Computed values

a 6-atom Fe cluster on bare GaAs(110) (lowest form found, unreacted with the surface) was studied in r²SCAN+rVV10 (remark: this method missed its lab check; includes a change of depth between the clusters; a larger cell may hold a lower, longer shape; rests on an intact structure that is metastable against reacting with the surface), where its fragmentation energy, N → 4 + 2 atoms, both fragments adsorbed equals 0.79 eV.